formula & symmetry & system & theory & remark & result & measured \\
\hline
Ir$_{2}$Cu$_{3}$ & C2/m & - & LAK & - & density of states within about 0.4 eV of the Fermi level 0.612 states/eV per atom & - \\
cesium iodate & R3m & in the unit cell of RbIO$_{3}$ & HSE06 & without LO-TO splitting & highest zone-center phonon 797 cm⁻¹ & - \\
SrCa$_{2}$Bi$_{2}$ & P$\bar{3}$m1 & - & r2SCAN & doubtful & electron effective mass 0.14 electron masses & - \\
BaMgAu$_{2}$Zn$_{2}$ & P$\bar{3}$m1 & - & LDA & doubtful: it includes the strain energy of another functional's geometry & formation energy -0.52 eV per atom & - \\
GaBr2I & P-1 & at 4 GPa & BEEF-vdW & without LO-TO splitting & highest zone-center phonon 305 cm⁻¹ & - \\
NbPtGe & P2$_{1}$/m & - & PBEsol & - & mean distance from the Nb site to its 12 nearest neighbours 2.828 Å & - \\
In$_{5}$P$_{2}$Bi$_{3}$ & I$\bar{4}$m2 & - & PBEsol & - & formation energy 0.02 eV per atom & - \\
MgPd$_{4}$Zn$_{2}$Ga & P4/mmm & - & MACE-MPA-0 (machine-learned potential) & - & volume 14.9 Å³ per atom & - \\
In$_{2}$PbBr$_{6}$ & R3 & - & DD-r2SCANH+SOC & - & calculated smallest direct gap 3.757 eV & - \\
BaSrZn & F-43m & - & PBEsol & - & volume 40.4 Å³ per atom & - \\
ordered BaGa$_{1.5}$Al$_{0.5}$ & Cm & - & PBEsol & - & mean distance from the Ga site to its first shell of neighbours 2.620 Å & - \\
NbTi$_{2}$RuN$_{4}$ & P3m1 & - & PBEsol & - & elastic constant C33 710.7 GPa; elastic constant C44 162.9 GPa; Poisson's ratio (Hill average) 0.276; longitudinal speed of sound in a polycrystal 8.474 km/s; transverse speed of sound in a polycrystal 4.712 km/s; elastic Debye temperature 729.1 K & - \\
MgY$_{3}$C & Pm$\bar{3}$m & - & r2SCAN & - & volume 24.9 Å³ per atom & - \\
Ti$_{2}$Sn & I4/mmm & applied [001]–[100] shear of +3.6% & HSE06 & - & lowest optical phonon at the zone centre (negative if imaginary) 186.0 cm⁻¹ & - \\
ordered Mg$_{0.25}$Zn$_{0.75}$O & R$\bar{3}$m & - & rVV10 & - & volume 10.2 Å³ per atom & - \\
WZ aluminum arsenide & - & under an applied pressure of 3 GPa & HSE03 & - & calculated smallest direct gap 2.481 eV & AlAs (F-43m) at ambient pressure: smallest direct gap = 3.1 eV \\
Ge$_{5}$SSe$_{2}$Te$_{2}$ & R$\bar{3}$m & - & PET-OMat-S (machine-learned potential) & without LO-TO splitting & highest zone-center phonon 212 cm⁻¹ & - \\
ZrHfGe$_{2}$O$_{8}$ & Immm & under an applied pressure of 5 GPa & optB88-vdW & - & volume 11.1 Å³ per atom & - \\
Ca$_{2}$SnPb$_{3}$Te$_{6}$ & C2 & - & LDA & - & formation energy -0.79 eV per atom & - \\
Ti$_{4}$TaRu$_{3}$Al$_{2}$ & P4mm & - & r2SCAN & - & density of states within about 0.2 eV of the Fermi level 0.906 states/eV per atom & - \\
SrCaSi & P4$_{2}$/mmc & - & r2SCAN & - & formation energy -0.47 eV per atom & - \\
LiPdH & P4/mmm & - & PBEsol & - & density of states within about 0.2 eV of the Fermi level 0.145 states/eV per atom; Drude plasma energy (mean over directions) 5.834 eV; Drude plasma energy (in the basal plane) 6.031 eV; Drude plasma energy (along c) 5.418 eV; resistivity times mean free path, ρλ (mean over directions) 14.25 10⁻¹⁶ Ω m²; resistivity times mean free path, ρλ (in the basal plane) 14.36 10⁻¹⁶ Ω m² & - \\
Al2AsSb & P-4m2 & -2.4% biaxial strain in the (001) plane & SCAN+rVV10 & - & calculated smallest direct gap 0.948 eV & - \\
La$_{2}$SbSe & R$\bar{3}$m & - & HSE06 & - & calculated band gap 0.00 eV & - \\
ZnInGaTe$_{2}$Se$_{2}$ & C2 & - & PBEsol+U+D3(BJ)-ATM & - & longitudinal speed of sound in a polycrystal 3.413 km/s; transverse speed of sound in a polycrystal 1.893 km/s; elastic Debye temperature 209.4 K & - \\
LiNbO2 & P63/mmc & -1% biaxial strain in the (10-10) plane & r2SCAN & - & energy relative to the unstrained cell 2.249 meV/atom; mean in-plane stress, positive in tension -3.861 GPa & - \\
Hg$_{4}$Cu & I4/mmm & - & optB88-vdW & doubtful: it relaxed to a cell whose proportions differ from the given one's by over 8% & density of states within about 0.2 eV of the Fermi level 0.286 states/eV per atom & - \\
LaLuY2O6 & Pm & +0.5% uniaxial strain along [100] & HSE06 & - & calculated smallest direct gap 5.519 eV & - \\
SrAgO$_{2}$ & P4/mmm & - & PBEsol & - & density of states within about 0.2 eV of the Fermi level 0.157 states/eV per atom; mean Fermi velocity 8.139 10⁵ m/s; shear modulus (Hill average) 53.44 GPa; Young's modulus (Hill average) 137.4 GPa; elastic constant C11 282.0 GPa; elastic constant C12 114.8 GPa & - \\
Ba$_{3}$W$_{2}$O$_{9}$ & R$\bar{3}$m & - & M06-SX & - & calculated band gap 4.74 eV & - \\
Na$_{3}$Ag$_{3}$Sb$_{2}$ & R$\bar{3}$m & - & HSE06 & - & volume 26.5 Å³ per atom & - \\
ordered Cd$_{0.25}$Zn$_{0.75}$O & R$\bar{3}$m & - & PBEsol & - & lowest optical phonon at the zone centre (negative if imaginary) 78.76 cm⁻¹ & - \\